Simulation summary

SnS2 (R-3m) / r2SCAN+rVV10 / Sn 5s electron count per atom (filled states) 1.2 / VBM-referenced center of mass of the occupied Sn 5s partial DOS -7.52 eV / Sn 5p electron count per atom (filled states) 2.0 / S 3p electron count per atom (filled states) 4.5 / VBM-referenced center of mass of the occupied S 3p partial DOS -1.92 eV
SnGeF6 (C2/c) / DFT (r2SCAN) / electron DOS effective mass 1.1 m₀ / CB effective density of states at 300 K 2.9e+19 cm⁻³ / gap to the next-higher conduction band 0.64 eV / effective mass (holes) 6.2 m₀ / density of states effective mass of holes 14 m₀ / valence-band effective DOS at 300 K 1.3e+21 cm⁻³
V6O7F5 (P1) / r2SCAN+U / electron DOS effective mass 2.9 m₀ / CB effective density of states at 300 K 1.2e+20 cm⁻³ / energy separation to the next conduction band of the same spin 0.29 eV / energy distance to the bottom of the conduction band of opposite spin 1.27 eV / effective mass (holes) 5.7 m₀ / density of states effective mass of holes 3.5 m₀
BiGaO3 (R3c) / DFT (r2SCAN) / band gap pressure coefficient -12.8 meV/GPa / calculated volume deformation potential of the band gap a_V 1.44 eV / calculated logarithmic volume derivative of the minimum direct bandgap 1.21 eV / bulk modulus B 113 GPa
CoV5(PO4)6 (P1) / r2SCAN+U / Bader volume averaged over Co sites 9.0 Å³ / Bader volume averaged over V sites 8.3 Å³ / Bader volume averaged over P sites 2.8 Å³ / Bader volume averaged over O sites 14.8 Å³
CuHgSBr (Pmma) / r2SCAN+rVV10 shifted to the HSE06 gap / calculated absorption onset energy minus bandgap 0.22 eV / E_onset (direct absorption, α = 10/μm) 2.79 eV / direct contribution to the absorption coefficient at 589 nm 0.72 per μm / ideal solar cell efficiency for a 0.5 μm thick absorber with direct absorption only 18.4 %
MnNi6Sn (P-6m2) / DFT (r2SCAN) / absorption cross section per unit volume of a small sphere in water from 400 to 700 nm 17 μm²/μm³ / absorption cross section per unit volume of a small sphere in water from 700 to 1350 nm 4.1 μm²/μm³
YScZn6 (P4/mmm) / DFT (r2SCAN) / absorption cross section per unit volume of a small sphere in water from 400 to 700 nm 11 μm²/μm³ / absorption cross section per unit volume of a small sphere in water from 700 to 1350 nm 6.9 μm²/μm³